Calculated properties

We ran RPBE//r2SCAN+rVV10 on the etch step (*N)SiF3 + ClF3(g) → *N(ClF2) + SiF4(g) (ClF3 breaking the last Si-N back bond; once the site has reacted with 2 HF) on amorphous Si3N4 with surface concentrations [F] = 4.3 nm⁻² and [NH] = 4.3 nm⁻² (scission of the 1.67 Å bond at the Si with starting bonds Si-F 1.57, 1.58, 1.58 Å and Si-N 1.67 Å, in-plane cell area 1.16 nm²) (remark: not checked against measurements; one patch of a glass that a learned potential made; one site of one small amorphous model; the surface is metastable, as it has a lower form) and found that its adsorption energy of the pre-reaction complex (negative if exothermic) is 0.20 eV.

When amorphous gallium zinc oxide (1:2 Ga:Zn) with one O replaced by N (original O-site coordination: 1 Ga + 2 Zn at 1.77, 1.90 and 1.96 Å, respectively) is calculated with DD-PBE0 (remark: a learned potential made the glass; not checked against measurements, and a related check on crystals missed; a single hole may be bound too weakly; one site in one model), the (+/0) defect level below the bottom of the conduction band is 1.47 eV, the (0/-) defect level below the bottom of the conduction band is 1.24 eV, the (+/0) defect level above the top of the valence band is 2.51 eV and the (0/-) defect level above the top of the valence band is 2.75 eV.

When the Mo atom adsorbed on Si-terminated MoSi2(112) (C11b phase) (surface reconstructed within the as-cleaved cell, lowest-energy structure found) is calculated with RPBE + transition-state theory with r2SCAN vibrations (remark: the same calculation in r2SCAN missed its lab check on pure metals' adatoms; a lower path may exist; may depend on the cell's size; uses lower magnetic states in which it wasn't relaxed; this form of the face wouldn't be stable in equilibrium), the log₁₀(D∥ / cm² s⁻¹) of the defect at 300 °C, parallel to [11-1] is -13.5.

We ran RPBE//r2SCAN+rVV10 on the reaction Cu(CH3CN)* + CH3CN(g) → Cu(CH3CN)2* at a top Cu atom (originally bonded to 3 Cl) on CuCl(110) (1.60 nm² surface cell) (remark: not checked against measurements; the whole slab distorted, so it may not be the real surface) and found that its ligand uptake energy (negative = exothermic) is 0.01 eV.

We ran RPBE//rev-vdW-DF2 on the reaction AlH3(N(CH3)3)* → AlH2(N(CH3)3)* + H* on Al-terminated RuAl(100) precovered with 2.5 (EtCp) per nm² (1.61 nm² cell) (remark: the layer rearranges into a higher form than its reference, and a lower one may exist; the search may have missed a lower arrangement of the layer; the reactant is unbound in this method, so this means little) and found that its activation barrier relative to the adsorbed reactant is 1.20 eV.

We ran rev-vdW-DF2 on the reaction Si3H8* → SiH3SiHSiH3* + H* on Si-terminated PtSi(011) (axes b < a < c) precovered with 5.1 F per nm² (1.58 nm² cell) (remark: this method missed its lab check on clean surfaces' barriers; any barrier to entering the layer is left out) and found that its ETS relative to the gas-phase reactant is -0.15 eV.

When SiH2I2* ⟶ SiHI2* + H* on a 10.1 nm⁻² F-precovered, Si-terminated RhSi(011) surface (MnP type, b < a < c) (surface cell area 1.58 nm²) is calculated with r2SCAN+rVV10//rev-vdW-DF2 (remark: the same calculation in rev-vdW-DF2 missed its lab check on clean surfaces' barriers; the layer has a lower arrangement that the search missed; the barrier may be too high, as the path starts above the reactants' lowest state; the surface itself rearranges; counts from the reactant's rearranged layer; the top may be too high, as its layer is in a higher form than the reactant's; may include a further rebuilding of the surface), the ETS relative to the gas-phase reactant is 0.95 eV.

We ran HSE on a silver substitutional on aluminum in zinc-blende aluminium antimonide and found that its nearest-neighbour distance dNN of Ag (neighbour: Sb), charge 0 is 2.69 Å, its Ag dopant offset from the lattice site at q = 0 is 0.03 Å, its nearest-neighbour distance dNN of Ag (neighbour: Sb), charge -1 is 2.67 Å and its Ag dopant offset from the lattice site at q = -1 is 0.00 Å.

We ran ωB97X-D3(BJ) on the product complex for the gas-phase ligand-exchange reaction SiBr4 + In(CH3)3 → SiBr3CH3 + In(CH3)2Br (spin multiplicity 1) and found that its r(In–Br) for the bond made in the reaction is 2.52 Å and its In-Br MBO (bond formed on reaction) is 0.83.

We ran r²SCAN on vacancy-assisted magnesium migration in vanadium(III) nitride (VN) (No. 187) (V-site substitutional–vacancy pair, vacancy also on the V site) (remark: not checked against measurements; a structure wasn't relaxed in its final electronic state; activation energies built on it missed their lab check) and found that its migration barrier within the (001) plane is 2.53 eV, its upper-bound activation energy for migration in three dimensions is 3.11 eV and its energy of the highest solute–vacancy exchange transition state above the lowest-energy solute–vacancy pair is 1.04 eV.

When the reaction O-H* + Al2Me6 → O-Al2Me5* + CH4 (first ligand exchange) on low-cristobalite SiO2(101) carrying 4.9 single (Q³) SiOH groups per 100 Å² (1.63 nm² supercell) is calculated with rev-vdW-DF2//r2SCAN+rVV10 (remark: r2SCAN+rVV10 missed its lab check on barriers), the transition-state energy above the adsorbed reactants is 0.53 eV, the ΔE‡ relative to separated reactants is -0.05 eV, the transition-state energy relative to the adsorbed products is 2.42 eV and the overall kinetic barrier (largest E_later − E_earlier over all pairs of states, counting desorption) is 0.53 eV.

When Ga on Zr's site next to Sc on Zr's site in monoclinic ZrO2 (P21/c) (charge -1, spin 1/2, about C1 symmetry, nucleus: O with 1 Ga at 2.11 Å, 1 Zr at 2.28 Å and 1 Sc at 2.29 Å, with the most spin) is calculated with HSE (remark: this charge is never the stable one), the ¹⁷O principal hyperfine coupling constant (smallest in magnitude) is 81.8 MHz, the principal component of A(¹⁷O) with the second-largest magnitude is 84.4 MHz, the ¹⁷O principal hyperfine coupling constant (largest in magnitude) is -310 MHz and the core-polarization contribution to the ¹⁷O isotropic hyperfine coupling constant is 112 MHz.

When a Si atom (in C4H11NSi; bonded to H and N, and to O and Ru of the surface) of reacted SiH3(NEt2) (split into C4H11NSi (on O and Ru) and 2 × H (on Ru)) on (2×2)-O_hcp/Ru(0001) at θ_O = 0.25 (surface concentration Γ = 0.99 nm⁻²) is calculated with RPBE ΔSCF on r2SCAN+rVV10 geometries (remark: not checked against measurements; other products may be lower), the core-level Si 2p3/2 binding-energy shift (relative to Si bonded to 3 H and N in gaseous SiH3(NEt2), after adding the adsorbate-free surface's work function) is -1.28 eV.

When the reaction O-AlMe2* + N2O → O-AlMe(OMe)* + N2 (oxidant's insertion; following O-H* + AlMe3 → O-AlMe2* + CH4; the grafted Al is bonded to one O and one OH of the surface) on hydroxylated α-Al2O3(0001) with 15.3 bridging OH/nm² (1.37 nm² surface cell) is calculated with r2SCAN+rVV10, the Al–O distance for the bond formed in the reaction, in the product is 1.72 Å and the C–O distance for the bond formed in the reaction, in the product is 1.39 Å.

We ran r²SCAN on a Ga atom (bonded to 4 O; 3.50 Å from the defect) at an O vacancy holding two H (charge +2; as one H on metal and a hydroxyl; the missing O was bonded to 2 In and 2 Ga; nearest metals Ga at 1.9 Å, In at 2.2 Å, In at 2.3 Å, Ga at 3.3 Å and Ga at 3.5 Å) in In-Ga-O in the amorphous phase (In:Ga at. ratio 2:1) (remark: not checked against measurements; a learned potential made the glass; without the cell's charged background, about 0.2 eV higher per unit of positive charge; with the core hole its sign may differ) and found that its initial-state gallium 1s core-electron binding energy minus its mean value in the film without defects is 0.22 eV and its defect-induced initial-state shift in the Ga 1s binding energy of the same atom is 0.12 eV.

We ran HSE on a dangling bond on a Ge atom back-bonded to three O atoms near the interface between nitrided GeO2 and Ge(001) (5.1 Å into the amorphous GeO2 from interface 1, total charge 0, reaction: Ge• + HCl → Ge-Cl + H) (remark: one path at one site in one model; the released atom ends up bonded, not free; not checked against measurements) and found that its Ea,fwd is 0.91 eV, its activation energy for the reverse reaction, Ea,r is 1.19 eV and its reaction energy, ΔE is -0.28 eV.